Calculations on the C5 Ca3 Hf5 O3(001) surface (space group P4/mmm) with r2SCAN meta-GGA yield a surface energy of 0.63 J/m2.
With r2SCAN meta-GGA, we obtain for C2 Hf3 Hg2 N2 Zr2 (space group R-3m) a density of 11.86 g/cm³, an energy above competing phases of 20 meV/atom, a cohesive energy of 6.31 eV/atom and a states at Fermi level of 0.20 per eV per atom.
With r2SCAN meta-GGA, we obtain for Mg2 Ni1 Zr1 (space group Cmcm) a shear modulus of 35 GPa and a Young's modulus of 90 GPa.
With r2SCAN+rVV10, we obtain for the neutral Te vacancy in Bi2 Sr5 Te2 (space group R3) (Te-rich growth conditions) a formation energy of 4.52 eV.